Calculated properties

We ran DFT-r2SCAN on Na2TlHgF8 (P-1) and found that its number of 2p electrons per fluorine atom in filled states is 5.6 and its centre of gravity of the occupied F 2p states with respect to the top of the valence band is -1.93 eV.
We ran DFT-r2SCAN on ZrPdGe (P21/m) and found that its number of 4p electrons per germanium atom in filled states is 3.1 and its centre of gravity of the occupied Ge 4p states with respect to the Fermi energy is -3.46 eV.
When BaGa2GeO6 (C2/c) is calculated with DFT-r2SCAN, the number of 5p electrons per barium atom in filled states is 5.9, the centre of gravity of the occupied Ba 5p states with respect to the top of the valence band is -10.00 eV, the number of 4s electrons per gallium atom in filled states is 0.5, the centre of gravity of the occupied Ga 4s states with respect to the top of the valence band is -5.47 eV, the number of 4p electrons per gallium atom in filled states is 0.8 and the centre of gravity of the occupied Ga 4p states with respect to the top of the valence band is -3.01 eV.
When Hg4InBr (P-1) is calculated with DFT-r2SCAN, the number of 5d electrons per mercury atom in filled states is 10, the centre of gravity of the occupied Hg 5d states with respect to the Fermi energy is -7.16 eV, the number of 5s electrons per indium atom in filled states is 1.9, the centre of gravity of the occupied In 5s states with respect to the Fermi energy is -4.63 eV, the number of 5p electrons per indium atom in filled states is 1.7 and the number of 4p electrons per bromine atom in filled states is 5.5.
We ran DFT-r2SCAN on Sc3Co2NiSn3 (P-62m) and found that its number of 3d electrons per scandium atom in filled states is 2.0, its centre of gravity of the occupied Sc 3d states with respect to the Fermi energy is -1.87 eV, its number of 3d electrons per cobalt atom in filled states is 7.9, its centre of gravity of the occupied Co 3d states with respect to the Fermi energy is -1.60 eV, its number of 3d electrons per nickel atom in filled states is 8.9 and its centre of gravity of the occupied Ni 3d states with respect to the Fermi energy is -2.12 eV.
We ran r2SCAN+U on KCu(CO3)F (Pmc21) and found that its number of 2p electrons per oxygen atom in filled states is 4.8, its centre of gravity of the occupied O 2p states with respect to the top of the valence band is -3.49 eV, its number of 2p electrons per fluorine atom in filled states is 5.7 and its centre of gravity of the occupied F 2p states with respect to the top of the valence band is -3.54 eV.
We ran DFT-r2SCAN on Bi2Pd2O7 (Fd-3m) and found that its number of 6s electrons per bismuth atom in filled states is 1.8, its centre of gravity of the occupied Bi 6s states with respect to the top of the valence band is -8.55 eV, its number of 6p electrons per bismuth atom in filled states is 1.2, its centre of gravity of the occupied Bi 6p states with respect to the top of the valence band is -4.31 eV, its number of 4d electrons per palladium atom in filled states is 7.9 and its centre of gravity of the occupied Pd 4d states with respect to the top of the valence band is -4.21 eV.
We ran r2SCAN+rVV10 on Rb4HgAs2 (R-3m) and found that its number of 4p electrons per rubidium atom in filled states is 6.0, its centre of gravity of the occupied Rb 4p states with respect to the top of the valence band is -11.96 eV, its number of 5d electrons per mercury atom in filled states is 9.9, its centre of gravity of the occupied Hg 5d states with respect to the top of the valence band is -7.06 eV, its number of 4s electrons per arsenic atom in filled states is 1.8 and its centre of gravity of the occupied As 4s states with respect to the top of the valence band is -9.31 eV.
When C11H22N2S4 (P21) is calculated with r2SCAN+rVV10, the number of 2p electrons per carbon atom in filled states is 2.9, the centre of gravity of the occupied C 2p states with respect to the top of the valence band is -5.40 eV, the number of 1s electrons per hydrogen atom in filled states is 0.7, the centre of gravity of the occupied H 1s states with respect to the top of the valence band is -5.55 eV, the number of 2p electrons per nitrogen atom in filled states is 3.2 and the centre of gravity of the occupied N 2p states with respect to the top of the valence band is -5.67 eV.
We ran r2SCAN+rVV10 on C24H28Cl4N4O4Pt (P-1) and found that its number of 2p electrons per nitrogen atom in filled states is 3.6, its centre of gravity of the occupied N 2p states with respect to the top of the valence band is -4.80 eV, its number of 1s electrons per hydrogen atom in filled states is 0.7, its centre of gravity of the occupied H 1s states with respect to the top of the valence band is -4.91 eV, its number of 5d electrons per platinum atom in filled states is 7.9 and its centre of gravity of the occupied Pt 5d states with respect to the top of the valence band is -3.51 eV.
We ran r2SCAN+rVV10 on CuPS4 (C2/c) and found that its number of 3d electrons per copper atom in filled states is 9.4, its centre of gravity of the occupied Cu 3d states with respect to the top of the valence band is -3.06 eV, its number of 3p electrons per phosphorus atom in filled states is 2.8, its number of 3p electrons per sulfur atom in filled states is 4.5 and its centre of gravity of the occupied S 3p states with respect to the top of the valence band is -2.56 eV.
We ran DFT-r2SCAN on MnPd2Cu2Au (Pmc21) and found that its number of 3d electrons per manganese atom in filled states is 5.5, its centre of gravity of the occupied Mn 3d states with respect to the Fermi energy is -3.40 eV, its number of 4d electrons per palladium atom in filled states is 9.5, its centre of gravity of the occupied Pd 4d states with respect to the Fermi energy is -2.80 eV, its number of 3d electrons per copper atom in filled states is 9.8 and its centre of gravity of the occupied Cu 3d states with respect to the Fermi energy is -2.35 eV.